Calculated properties

According to r2SCAN, ZrTaGa (Fmmm) has an avg. Bader vol. (Zr) of 15.7 Å^3, an avg. Bader vol. (Ta) of 20.6 Å^3 and an avg. Bader vol. (Ga) of 18.6 Å^3.
According to r2SCAN, Au₅Al₃ (P4/mmm) has an avg. Bader vol. (Au) of 21.9 Å^3 and an avg. Bader vol. (Al) of 7.2 Å^3.